Computed values

Formula & Case & Functional & Remark & (+1/-1) charge transition level above the a-La$_{2}$O$_{3}$ VBM [eV] \\
\hline
interstitial H near the interface of amorphous La2O3 on amorphous SiO2 & 1.6 Å into the amorphous La2O3 from interface 1, bonded to 1 La + 1 O at charge +1, bonded to 3 La at charge -1 & r2SCAN & one site in one model; not converged with the cell's size; its depth differs with its charge; the same calculation in HSE06 missed its lab check & 2.54 \\